Simulation summary

Ag2ZnGeTe4 (I-42m)
functional: r2SCAN+rVV10
electrons per atom (filled shells, Ag 4d): 9.9
band centre from the Fermi level (filled shells, Ag 4d): -4.26 eV
electrons per atom (filled shells, Zn 3d): 10
band centre from the Fermi level (filled shells, Zn 3d): -7.47 eV
electrons per atom (filled shells, Ge 4s): 1.4
band centre from the Fermi level (filled shells, Ge 4s): -9.82 eV